Computed values

r2SCAN+rVV10 run on RbKMoS4 (space group P2_1/m) finished: n-type DOS effective mass = 3.9 m_0, Nc at 300 K = 2e+20 cm⁻³, energy separation to the next conduction band = 0.06 eV, mh = 1.3 m_0, hole density-of-states effective mass = 2.7 m_0, NV (300 K) = 1.1e+20 cm⁻³
r²SCAN run on Ca2SeF2 (space group I4/mmm) finished: n-type DOS effective mass = 1.5 m_0, Nc at 300 K = 4.5e+19 cm⁻³, energy separation to the next conduction band = 0.63 eV, mh = 0.73 m_0, hole density-of-states effective mass = 5.6 m_0, NV (300 K) = 3.3e+20 cm⁻³
r²SCAN run on TlCuHfSe3 (space group Cmcm) finished: n-type DOS effective mass = 1.2 m_0, Nc at 300 K = 3.3e+19 cm⁻³, energy separation to the next conduction band = 0.00 eV, mh = 0.54 m_0, hole density-of-states effective mass = 1.3 m_0, NV (300 K) = 3.7e+19 cm⁻³
r²SCAN run on spinel magnesium scandium selenide (space group Fd-3m) finished: n-type DOS effective mass = 0.54 m_0, Nc at 300 K = 9.9e+18 cm⁻³, energy separation to the next conduction band = 0.19 eV, mh = 0.85 m_0, hole density-of-states effective mass = 2.0 m_0, NV (300 K) = 7e+19 cm⁻³
r²SCAN run on Mo2CrSi6 (space group C222) finished: n-type DOS effective mass = 0.97 m_0, Nc at 300 K = 2.4e+19 cm⁻³, energy separation to the next conduction band = 0.32 eV, mh = 0.47 m_0, hole density-of-states effective mass = 0.45 m_0, NV (300 K) = 7.5e+18 cm⁻³
r2SCAN+U run on TlFe(AsO4)2 (space group I-4m2) finished: n-type DOS effective mass = 1.9 m_0, Nc at 300 K = 6.8e+19 cm⁻³, CB1–CB2 separation within the CBM spin channel = 0.00 eV, mh = 2.1 m_0, hole density-of-states effective mass = 4.0 m_0, NV (300 K) = 2e+20 cm⁻³
r²SCAN run on TlCoHfS3 (space group P2_1/m) finished: n-type DOS effective mass = 1.9 m_0, Nc at 300 K = 6.4e+19 cm⁻³, CB1–CB2 separation within the CBM spin channel = 0.00 eV, mh = 4.1 m_0, hole density-of-states effective mass = 7.2 m_0, NV (300 K) = 4.8e+20 cm⁻³
r2SCAN+U run on terbium cobaltite (TbCoO3) (space group Pnma) finished: n-type DOS effective mass = 3.0 m_0, Nc at 300 K = 1.3e+20 cm⁻³, energy separation to the next conduction band = 0.00 eV, mh = 6.2 m_0, hole density-of-states effective mass = 18 m_0, NV (300 K) = 2e+21 cm⁻³
r2SCAN+rVV10 run on C15H18N2O2S (space group P-1) finished: n-type DOS effective mass = 12 m_0, Nc at 300 K = 1.1e+21 cm⁻³, energy separation to the next conduction band = 0.02 eV, mh = 16 m_0, hole density-of-states effective mass = 7.0 m_0, NV (300 K) = 4.6e+20 cm⁻³
r²SCAN run on HfNb(PO4)3 (space group R3c) finished: n-type DOS effective mass = 7.5 m_0, Nc at 300 K = 5.2e+20 cm⁻³, energy separation to the next conduction band = 0.00 eV, mh = 6.2 m_0, hole density-of-states effective mass = 14 m_0, NV (300 K) = 1.4e+21 cm⁻³
r2SCAN+U run on Li2MnV(PO4)2(OH)2 (space group P-1) finished: n-type DOS effective mass = 19 m_0, Nc at 300 K = 2.1e+21 cm⁻³, CB1–CB2 separation within the CBM spin channel = 0.45 eV, mh = 23 m_0, hole density-of-states effective mass = 17 m_0, NV (300 K) = 1.7e+21 cm⁻³
r2SCAN+rVV10 run on Li2SrCdCl6 (space group C2/c) finished: n-type DOS effective mass = 0.63 m_0, Nc at 300 K = 1.3e+19 cm⁻³, energy separation to the next conduction band = 0.52 eV, mh = 4.9 m_0, hole density-of-states effective mass = 12 m_0, NV (300 K) = 1e+21 cm⁻³
r²SCAN run on Cs2Np2O7 (space group C2/m) finished: n-type DOS effective mass = 7.1 m_0, Nc at 300 K = 4.7e+20 cm⁻³, CB1–CB2 separation within the CBM spin channel = 0.13 eV, mh = 21 m_0, hole density-of-states effective mass = 19 m_0, NV (300 K) = 2.1e+21 cm⁻³
r2SCAN+rVV10 run on C12H17NO3 (space group P-1) finished: n-type DOS effective mass = 13 m_0, Nc at 300 K = 1.2e+21 cm⁻³, energy separation to the next conduction band = 0.11 eV, hole density-of-states effective mass = 21 m_0, NV (300 K) = 2.4e+21 cm⁻³, splitting of the top two valence bands = 0.33 eV
r2SCAN+rVV10 run on Tl3Pb2TaS6 (space group C2/m) finished: n-type DOS effective mass = 3.1 m_0, Nc at 300 K = 1.4e+20 cm⁻³, energy separation to the next conduction band = 0.11 eV, mh = 0.34 m_0, hole density-of-states effective mass = 0.54 m_0, NV (300 K) = 1e+19 cm⁻³
r2SCAN+rVV10 run on C6H4Br2ClN (space group P21/c) finished: n-type DOS effective mass = 6.9 m_0, Nc at 300 K = 4.5e+20 cm⁻³, energy separation to the next conduction band = 0.00 eV, mh = 4.1 m_0, hole density-of-states effective mass = 4.9 m_0, NV (300 K) = 2.8e+20 cm⁻³
r²SCAN run on InNb3(PO4)6 (space group R3) finished: n-type DOS effective mass = 8.5 m_0, Nc at 300 K = 6.2e+20 cm⁻³, energy separation to the next conduction band = 0.00 eV, mh = 11 m_0, hole density-of-states effective mass = 14 m_0, NV (300 K) = 1.3e+21 cm⁻³
r²SCAN run on Li2NiP2S6 (space group P312) finished: n-type DOS effective mass = 20 m_0, Nc at 300 K = 2.2e+21 cm⁻³, CB1–CB2 separation within the CBM spin channel = 0.14 eV, mh = 1.3 m_0, hole density-of-states effective mass = 2.8 m_0, NV (300 K) = 1.2e+20 cm⁻³
r2SCAN+rVV10 run on NaCa2PuTe4 (space group P2/m) finished: n-type DOS effective mass = 12 m_0, Nc at 300 K = 1e+21 cm⁻³, CB1–CB2 separation within the CBM spin channel = 0.06 eV, mh = 0.52 m_0, hole density-of-states effective mass = 0.57 m_0, NV (300 K) = 1.1e+19 cm⁻³
r2SCAN+U run on manganese(III) metaphosphate (MnP3O9) (space group Cc) finished: n-type DOS effective mass = 8.7 m_0, Nc at 300 K = 6.4e+20 cm⁻³, CB1–CB2 separation within the CBM spin channel = 0.00 eV, energy distance to the bottom of the conduction band of opposite spin = 2.23 eV, mh = 6.7 m_0, hole density-of-states effective mass = 5.2 m_0
r2SCAN+rVV10 run on C14H23NOSi (space group P-1) finished: n-type DOS effective mass = 1.1 m_0, Nc at 300 K = 2.8e+19 cm⁻³, energy separation to the next conduction band = 0.23 eV, mh = 2.9 m_0, hole density-of-states effective mass = 3.4 m_0, NV (300 K) = 1.6e+20 cm⁻³
r2SCAN+U run on FePaOsO6 (space group C2/c) finished: n-type DOS effective mass = 1.4 m_0, Nc at 300 K = 4.2e+19 cm⁻³, CB1–CB2 separation within the CBM spin channel = 0.15 eV, energy distance to the bottom of the conduction band of opposite spin = 1.62 eV, mh = 6.0 m_0, hole density-of-states effective mass = 7.0 m_0
r²SCAN run on Ba3MgSn2 (space group Ibam) finished: n-type DOS effective mass = 0.42 m_0, Nc at 300 K = 6.8e+18 cm⁻³, energy separation to the next conduction band = 0.31 eV, mh = 0.82 m_0, hole density-of-states effective mass = 1.0 m_0, NV (300 K) = 2.6e+19 cm⁻³
r2SCAN+rVV10 run on FrTl2NbS4 (space group I-42m) finished: n-type DOS effective mass = 3.9 m_0, Nc at 300 K = 1.9e+20 cm⁻³, energy separation to the next conduction band = 0.00 eV, mh = 0.83 m_0, hole density-of-states effective mass = 1.7 m_0, NV (300 K) = 5.5e+19 cm⁻³
r2SCAN+rVV10 run on RhPBr2 (space group P3m1) finished: n-type DOS effective mass = 0.79 m_0, Nc at 300 K = 1.8e+19 cm⁻³, energy separation to the next conduction band = 1.16 eV, mh = 1.6 m_0, hole density-of-states effective mass = 5.9 m_0, NV (300 K) = 3.6e+20 cm⁻³
r²SCAN run on Ti3Ni4Sb4 (space group I-42m) finished: n-type DOS effective mass = 2.6 m_0, Nc at 300 K = 1e+20 cm⁻³, energy separation to the next conduction band = 0.00 eV, mh = 0.99 m_0, hole density-of-states effective mass = 2.8 m_0, NV (300 K) = 1.2e+20 cm⁻³
r²SCAN run on Ba2BiCmO6 (space group P2_1/c) finished: n-type DOS effective mass = 0.56 m_0, Nc at 300 K = 1.1e+19 cm⁻³, CB1–CB2 separation within the CBM spin channel = 0.00 eV, mh = 1.5 m_0, hole density-of-states effective mass = 3.1 m_0, NV (300 K) = 1.4e+20 cm⁻³
r2SCAN+rVV10 run on C12H14CdN4O7S (space group Cc) finished: n-type DOS effective mass = 10 m_0, Nc at 300 K = 7.9e+20 cm⁻³, energy separation to the next conduction band = 0.00 eV, mh = 9.3 m_0, hole density-of-states effective mass = 8.0 m_0, NV (300 K) = 5.7e+20 cm⁻³
r²SCAN run on Li6Pu2O7 (space group P-1) finished: n-type DOS effective mass = 21 m_0, Nc at 300 K = 2.5e+21 cm⁻³, CB1–CB2 separation within the CBM spin channel = 0.25 eV, mh = 8.6 m_0, hole density-of-states effective mass = 9.4 m_0, NV (300 K) = 7.2e+20 cm⁻³
r²SCAN run on LiPaNpO6 (space group P-31c) finished: n-type DOS effective mass = 28 m_0, Nc at 300 K = 3.8e+21 cm⁻³, CB1–CB2 separation within the CBM spin channel = 0.00 eV, hole density-of-states effective mass = 41 m_0, NV (300 K) = 6.5e+21 cm⁻³, energy separation to the next valence band of the same spin = 0.21 eV
r2SCAN+U run on α-lithium vanadyl phosphate finished: n-type DOS effective mass = 4.7 m_0, Nc at 300 K = 2.6e+20 cm⁻³, CB1–CB2 separation within the CBM spin channel = 0.03 eV, mh = 14 m_0, hole density-of-states effective mass = 14 m_0, NV (300 K) = 1.4e+21 cm⁻³
r²SCAN run on SrCuSbS3 (space group Pbam) finished: n-type DOS effective mass = 1.0 m_0, Nc at 300 K = 2.5e+19 cm⁻³, energy separation to the next conduction band = 0.05 eV, mh = 1.9 m_0, hole density-of-states effective mass = 2.1 m_0, NV (300 K) = 7.8e+19 cm⁻³